{"formula": "sinoite (N2OSi2)", "case": "C on the N site paired with a H interstitial (C(N)–H(i)), charge -1, spin 1/2, about C1 symmetry, nucleus: Si with 1 O at 1.64 Å, 2 N at 1.73 to 1.74 Å and 1 C at 1.78 Å, 2.44 Å from the atom with the most spin", "xc": "r²SCAN on HSE06 geometries", "remark": "this charge is never the stable one; the isotropic part lacks core polarization", "²⁹Si isotropic hyperfine coupling constant [MHz]": -3.17, "anisotropic HF interaction constant b for ²⁹Si (defined by A∥ = a + 2b) [MHz]": -4.00}
{"formula": "m-HfO2", "case": "P on the O site (P(O)), on the O site with 3 Hf neighbours at a mean 2.08 Å, net spin 0 μB at charge +7 and 1 μB at charge +6", "xc": "DFT (r2SCAN)", "remark": "it has rearranged away from the named sites; one charge is never the lowest (negative U); an unsure charge correction; such energies were too low in their lab check", "vertical PL energy, conduction band electron captured by the defect at q = +7 [eV]": 1.08}
{"formula": "reaction Mo((CH3)3CN)2(N(CH3)2)2* + O* → Mo(CH3C(CH2)(CH3)N)((CH3)3CN)(N(CH3)2)2* + OH* on Mo(110) precovered with 9.1 O per nm²", "case": "1.75 nm² cell", "xc": "harmonic transition-state theory on rev-vdW-DF2", "remark": "this method missed its lab check on clean surfaces' barriers; the layer rearranges into a higher form than its reference, and a lower one may exist; may be too fast, as any rise to the separated fragments isn't counted", "log10 of the site-normalized forward rate constant in s⁻¹ at unit coverages, 200 °C": -4.1, "log10 of the site-normalized forward rate constant in s⁻¹ at unit coverages, 300 °C": -1.1, "log10 of the site-normalized forward rate constant in s⁻¹ at unit coverages, 400 °C": 1.0}
{"formula": "gaseous TiF4(py)", "case": "name: tetrafluoro(pyridine)titanium", "xc": "binary-encounter-Bethe (BEB) theory on Hartree-Fock orbitals with an ωB97M-V threshold", "remark": "not checked against measurements; Hartree-Fock's electronic state may differ from DFT's", "peak electron-impact total ionization cross section (TICS) [Å²]": 16.7, "electron energy E_max at peak ionization cross section [eV]": 99}
{"formula": "zircon-type HfO4Si", "case": "P on the Si site (P(Si)), charge +1, atom: Si with 4 O at 1.62 to 1.63 Å, 3.6 Å from the defect", "xc": "r²SCAN ΔSCF", "remark": "such values missed their lab check; the frozen core may make Si's shifts 10 to 20% too large", "Si 2p XPS chemical shift relative to the defect-free host [eV]": 0.27, "Si 2p BE shift due to initial-state effects, relative to the perfect lattice [eV]": 0.27, "final-state contribution to the Si 2p core-level shift relative to the perfect crystal [eV]": 0.00}
{"formula": "an isolated pair of neutral Mo and Lu atoms", "case": "lowest electronic state found, relative to the separate atoms", "xc": "scalar-relativistic MP2", "remark": "not checked against measurements", "interaction potential at an internuclear distance of 0.9 Å [eV]": 342.7, "interaction potential at an internuclear distance of 1 Å [eV]": 203.4, "interaction potential at an internuclear distance of 1.1 Å [eV]": 121.9, "interaction potential at an internuclear distance of 1.2 Å [eV]": 73.38, "interaction potential at an internuclear distance of 1.3 Å [eV]": 43.90, "interaction potential at an internuclear distance of 2.2 Å [eV]": -1.099}
{"formula": "the reaction CCHCHCHCCHCHC* → CCHCHCHC* + CHCHC* on Rh(111)", "xc": "rev-vdW-DF2", "remark": "not checked against measurements", "reaction energy at infinite separation of the adsorbed species [eV]": 0.22}
{"formula": "rhombohedral GeTe", "case": "Ti on the Ge site (Ti(Ge))", "xc": "r²SCAN+rVV10", "nearest-neighbour distance dNN of Ti (neighbour: Te), charge +2 [angstrom]": 2.82, "Ti dopant offset from the lattice site at q = +2 [angstrom]": 0.41, "nearest-neighbour distance dNN of Ti (neighbour: Te), charge +1 [angstrom]": 2.87, "Ti dopant offset from the lattice site at q = +1 [angstrom]": 0.31, "nearest-neighbour distance dNN of Ti (neighbour: Te), charge 0 [angstrom]": 2.87, "Ti dopant offset from the lattice site at q = 0 [angstrom]": 0.22}
{"formula": "gas-phase ion-pair formation e⁻ + GaCl3(NHMe2) → GaCl2(NHMe2)⁺ + Cl⁻ + e⁻", "xc": "PBE0-D3(BJ)//ωB97X-D3(BJ)", "remark": "not checked against measurements", "thermodynamic threshold (T = 0 K) [eV]": 7.35}
{"formula": "amorphous In-Zn oxide (In:Zn = 1:1)", "case": "In atom (bonded to 6 O; 3.67 Å from the defect) at interstitial H (charge -1; as H on metal; nearest metals Zn at 1.7 Å, In at 1.8 Å, Zn at 2.5 Å, In at 2.8 Å and Zn at 3.3 Å)", "xc": "LAK on r²SCAN geometries", "remark": "such values missed their lab check, which had only other elements; a learned potential made the glass; usually not the lowest form at this charge", "indium-115 quadrupolar coupling C_Q [MHz]": -241}
{"formula": "V_O in a-In-Zn-O (In:Zn = 1:2)", "case": "156-atom sample no. 6", "xc": "DD-PBE0", "remark": "a learned potential made the glass; not checked against measurements; the highest saddle's energy is only estimated", "long-range migration enthalpy Em from the ground-state site, q = +2 [eV]": 1.39}
{"formula": "low-density amorphous InGaZnO4 (5.24 g/cm³)", "case": "O atom (bonded to 1 In, 1 Ga and 1 Zn; 3.79 Å from the defect) at an O vacancy (charge 0; the missing O was bonded to 1 Ga and 2 Zn; nearest metals Ga at 1.6 Å, Zn at 1.7 Å, Zn at 2.1 Å, Zn at 2.9 Å and Ga at 3.0 Å)", "xc": "HSE06 on r²SCAN geometries", "remark": "such values missed their lab check; a learned potential made the glass; includes a lasting rearrangement of the glass", "¹⁷O quadrupolar coupling constant C_Q [MHz]": 3.92}
{"formula": "a-In-Ga-Zn-O (In:Ga:Zn = 2:2:1) containing an Cl_i defect", "case": "at a site where it rests at charge -1 as a chloride ion, with Cl bonded to In at 2.60 Å, In at 2.61 Å, In at 2.65 Å, In at 2.86 Å, Fermi level at the conduction band minimum, against ½Cl2", "xc": "HISS", "remark": "a learned potential made the glass; not checked against measurements; one site in one model", "energy of formation for charge state -1 [eV]": -1.70}
{"formula": "amorphous Si3N4 with 4.3 NH2 and 4.3 NH per nm²", "case": "reaction [C6H5O]* + MoO2Cl2 → Cl* + [C6H5O]MoO2Cl at a full inhibitor layer of phenol (bound by phenol → C6H5O* + H*; 1.7 per nm²), 1.16 nm² cell", "xc": "r²SCAN+rVV10", "remark": "one patch of a glass that a learned potential made; the slab has a lower form", "interatomic distance between the reacting molybdenum and oxygen atoms at the transition state [angstrom]": 2.36, "interatomic distance between the reacting chlorine and silicon atoms at the transition state [angstrom]": 2.22, "interatomic distance between the reacting molybdenum and chlorine atoms at the transition state [angstrom]": 3.14, "interatomic distance between the reacting oxygen and silicon atoms at the transition state [angstrom]": 1.91}
{"formula": "gas-phase ion-pair formation e⁻ + Si(OH)2(OMe)2 → Si(OH)(OMe)2⁺ + OH⁻ + e⁻", "xc": "B2GP-PLYP-D3(BJ)//ωB97X-D3(BJ)", "remark": "not checked against measurements", "thermodynamic threshold (T = 0 K) [eV]": 10.28}
{"formula": "gas-phase protolysis Ru(EtCp)2 + N2H4 → Ru(NH2NH)(EtCp) + EtCpH", "case": "EtCpH: 1-ethylcyclopentadiene", "xc": "transition-state theory with Eckart tunneling on r²SCAN-D4//ωB97X-D3(BJ)", "remark": "the same calculation in ωB97M-V missed its lab check on rates; part of the path wasn't followed, so the barrier may be higher", "log10 of the high-pressure-limit rate constant (cm³ molecule⁻¹ s⁻¹) at 100 °C": -37.9, "log10 of the high-pressure-limit rate constant (cm³ molecule⁻¹ s⁻¹) at 200 °C": -32.9, "log10 of the high-pressure-limit rate constant (cm³ molecule⁻¹ s⁻¹) at 300 °C": -29.7, "log10 of the high-pressure-limit rate constant (cm³ molecule⁻¹ s⁻¹) at 400 °C": -27.5}